DFT results

Crystal; System; Functional; Remark; Result
substitutional W on the Al site at the Σ5 (210)[001] symmetric tilt grain boundary in L1₂-ordered Al₃Sc; substituting for Al 2.9 Å from the boundary plane, one solute atom per 1.12 nm²; r²SCAN; not checked against measurements; segregation energy from a substitutional site in bulk Al3Sc (negative if bound) -0.42 eV
S substituting for Sc at the metastable form of the coincidence interface of Al3Sc(111) with N-terminated wurtzite AlN(000-1); one solute atom per 1.16 nm², matched at 4:13 surface cells, rotated by 13.9°, AlN strained by 3.2% and 3.2%; RPBE; "not checked against measurements; an idealized interface, with no sites tried inside the AlN; the clean interface may be only metastable; the solute relaxes over 1 Å off that site"; segregation energy from a substitutional site in bulk Al3Sc (negative if bound) (most stable site) -3.11 eV
Cl substituting for Al at the coincidence interface of Al3Sc(111) with Si-terminated 3C-SiC(111); substituting on the most open Al site, one solute atom per 1.16 nm², matched at 4:13 surface cells, rotated by 13.9°, SiC strained by 4.1% and 4.1%; r²SCAN; "not checked against measurements; an idealized interface, with no sites tried inside the SiC"; segregation energy from a substitutional site in bulk Al3Sc (negative if bound) -1.30 eV
silicon substituted for aluminum at the coincidence-site-lattice (CSL) interface of Al₃Sc(111) and Ru(0001); one solute atom per 0.87 nm², matched at 3:13 surface cells, rotated by 16.1°, Ru strained by 2.7% and 2.7%; RPBE; "not checked against measurements; an idealized interface, with no sites tried inside the Ru"; segregation energy from a substitutional site in bulk Al3Sc (negative if bound) (most stable site) -0.39 eV
substitutional Mn on Sc sites at the Al₃Sc(111)/O-terminated α-quartz SiO₂(0001) coincidence interface; one solute atom per 0.87 nm², matched at 3:4 surface cells, rotated by 30°, SiO2 strained by 1.7% and 1.7%; r²SCAN; "not checked against measurements; an idealized interface, with no sites tried inside the SiO2; the partner has distorted; a lower structure may exist"; segregation energy from a substitutional site in bulk Al3Sc (negative if bound) (most stable site) -0.39 eV
substitutional Cl on Al sites at the Al₃Sc(111)/TaN(0001) interface (WC-type TaN, N-terminated); one solute atom per 0.87 nm², matched at 1:4 surface cells, rotated by 0°, TaN strained by -1.6% and -1.6%; RPBE; "not checked against measurements; an idealized interface, with no sites tried inside the TaN"; segregation energy from a substitutional site in bulk Al3Sc (negative if bound) (most stable site) -0.88 eV
Si replacing Sc at the coincidence heterointerface of Al₃Sc(111) and the Ti-terminated (111) face of TiN; substituting for Sc 1.3 Å from the interface plane, one solute atom per 0.87 nm², matched at 1:4 surface cells, rotated by 0°, TiN strained by -3.4% and -3.4%; r²SCAN; "not checked against measurements; an idealized interface, with no sites tried inside the TiN"; segregation energy from a substitutional site in bulk Al3Sc (negative if bound) -1.90 eV
P substituting for Al at the coincidence interface of Al3Sc(111) with two sheets of graphene; substituting on the most open Al site, one solute atom per 0.87 nm², matched at 3:16 surface cells, rotated by 30°, graphene strained by 1.8% and 1.8%; r²SCAN+rVV10; "not checked against measurements; an idealized interface, with no sites tried inside the graphene"; segregation energy from a substitutional site in bulk Al3Sc (negative if bound) -1.21 eV